Computed values

r2SCAN run on Ga-Zn-O in the amorphous phase (Ga:Zn at. ratio 5:1), Ga atom (bonded to 4 O; 3.92 Å from the defect) at an O vacancy (charge +2; the missing O was bonded to 3 Ga; nearest metals Ga at 2.2 Å, Ga at 2.3 Å, Ga at 2.4 Å, Ga at 2.9 Å and Ga at 3.3 Å) (remark: such values missed their lab check; a learned potential made the glass) finished: ⁷¹Ga QCC (C_Q) = 26.9 MHz, quadrupolar asymmetry parameter η_Q = 0.07